formula & space group & system & method & remark & dissolution energy from the elemental solute [eV] \\
\hline
rock-salt zirconium(IV) carbide & Fm-3m & dilute Al impurity & DFT-r2SCAN & it replaces Zr; with a chemical potential of -2.01 eV for the replaced atom & 2.19 \\